Calculated properties

SrMgPd2Ga4 in R-3m / DFT-r2SCAN / plasma frequency 4.93 eV / root-mean-square Fermi velocity 7.20 ×10⁵ m/s / ρλ 16.2 ×10⁻¹⁶ Ω m² / ħω_p,min 2.89 eV / max. plasma freq. 5.68 eV / figure of merit ρλ along the optimal transport axis 13.0 ×10⁻¹⁶ Ω m²
monoclinic Cu$_{3}$PdBr$_{8}$ in No. 12 / DFT-HSE06 / calculated energy gap 1.86 eV
hexagonal YAu$_{2}$In in No. 194 / DFT-r2SCAN / mean imaginary part of the interband dielectric function from 800 to 2500 nm 35
monoclinic CaLaY$_{2}$Te$_{4}$ in No. 10 / r2SCAN+rVV10 / mean imaginary part of the interband dielectric function from 800 to 2500 nm 7.3